DFT results

Compound & Symmetry & Case & Method & Remark & Result \\
\hline
rutile GeO2 & - & Os dopant on a Ge site, charge-state-specific ground-state geometry & DD-r2SCAN & the spin is unsure; the supercell may bias an open shell's anisotropy; not checked against measurements & lowest principal value of the elastic dipole (positive if it expands the crystal) (charge +1, Fermi level at the valence band top) 6.7 eV; middle principal value of the elastic dipole (positive if it expands the crystal) (charge +1, Fermi level at the valence band top) 9.7 eV; highest principal value of the elastic dipole (positive if it expands the crystal) (charge +1, Fermi level at the valence band top) 13.5 eV \\
an intermediate of the gas-phase ligand exchange ReF6 + AlH3 → ReHF5 + AlH2F & - & doublet, with both the old and the new bonds & PW6B95-D3(BJ)//ωB97X-D3(BJ) & not checked against measurements; strong spin-orbit coupling is left out & enthalpy at 298 K relative to the separated reactants -122.4 kJ/mol \\
monoclinic ZrO2(010) between TiN(001) electrodes with 5.5 more O per nm² & - & added Al atom (bonded to 2 O at 1.71 to 1.84 Å and 2 N at 1.90 to 1.91 Å; 1.0 Å outside the electrode's outer plane) at Al on Ti's site (1.0 Å outside the electrode's outer plane) in a stack & r2SCAN ΔSCF & atoms' shifts narrowly missed their lab check; one small model of the interface; atoms move off their sites; the oxide's binding energies are probably too high & core-level Al 2p binding energy (from the Fermi level, calibrated to one measured line) 73.83 eV \\
zincblende ZnS & F-43m & vacancy–H defect pair (V_S–H_i), charge -1, atom: S with 4 Zn at 2.31 to 2.69 Å, 3.6 Å from the defect & HSE06 ΔSCF on r2SCAN geometries & such values missed their lab check, which had only other elements & core-level S 2p binding-energy shift (relative to the perfect crystal) -0.59 eV \\